Calculated properties

Ta2Ga3 (P4/m, No. 83), (100) facet, 9.5 Å thick film | PBEsol | density of electronic states g(E) within roughly 0.2 eV on either side of the Fermi level 0.475 states/eV per atom
Ba2InBi (Amm2), (010) surface, 5.3 Å film | PW91 | density of electronic states g(E) within roughly 0.2 eV on either side of the Fermi level 1.542 states/eV per atom
FeI2 (P-3m1), sheet, 1 layer | PBEsol | density of electronic states g(E) within roughly 0.2 eV on either side of the Fermi level 1.445 states/eV per atom | spin polarisation near the Fermi level -100 % | maximum local spin moment 3.280 Bohr magnetons
MoReS4 (Cm), sheet, 1 layer | vdW-DF-cx | density of electronic states g(E) within roughly 0.2 eV on either side of the Fermi level 0.496 states/eV per atom